formula; case; theory; remark; result
reaction Ir(MeCp)(cod)* → Ir(MeCp)* + cod* on Ir(211) precovered with 5.5 H per nm²; 1.82 nm² cell, cod: 1,5-cyclooctadiene; harmonic transition-state theory on rev-vdW-DF2; "this method missed its lab check on clean surfaces' barriers; the barrier may be far too high, as the path may not begin at the reactant's lowest pose; a lower path may have been missed; any barrier to entering the layer is left out; may be too fast, as any rise to the separated fragments isn't counted"; log10 of the reactive uptake coefficient at 300 °C, excluding site blocking by the layer 0.0
reaction Ru(Me-amd)2(CO)2* → Ru(CH3NC(CH3)NCH2)(Me-amd)(CO)2* + H* on Ru(10-15) precovered with 10.6 B per nm²; 1.69 nm² cell, Me-amd: N,N'-dimethylacetamidinate; harmonic transition-state theory on optB88-vdW//rev-vdW-DF2; "the same calculation in rev-vdW-DF2 missed its lab check on clean surfaces' barriers; the barrier may be far too high, as the path may not begin at the reactant's lowest pose; the surface itself rearranges; the search may have missed a lower arrangement of the layer; may be too fast, as any rise to the separated fragments isn't counted"; common logarithm of the reaction probability per molecule striking the surface from the gas at 300 °C 0.0
formation of SiCl3* and H* from SiHCl3* on the Co/Si-terminated CoSi(100) slab with Co preadsorbed at an areal density of 20.5 nm⁻²; periodic surface cell of 1.17 square nanometres; harmonic transition-state theory on r2SCAN+rVV10//rev-vdW-DF2; "the same calculation in rev-vdW-DF2 missed its lab check on clean surfaces' barriers; the energy of spin polarization is rev-vdW-DF2's; the path may rise further; only an estimate, as no saddle converged; the slab's lower magnetic state isn't used; may be too fast, as any rise to the separated fragments isn't counted; further bonds break past the saddle"; common logarithm of the reaction probability per molecule striking the surface from the gas at 300 °C 0.0
the reaction AlF3* → AlF2* + F* on Al-terminated Al3Ta(110) precovered with 8.6 C per nm²; 1.4 nm² cell; harmonic transition-state theory on RPBE//rev-vdW-DF2; "the layer has a lower arrangement that the search missed; the surface itself rearranges; counts from the reactant's rearranged layer; the top may be too high, as its layer is in a higher form than the reactant's; may include a further rebuilding of the surface; any barrier to entering the layer is left out"; log10 of the reactive uptake coefficient at 300 °C, excluding site blocking by the layer 0.0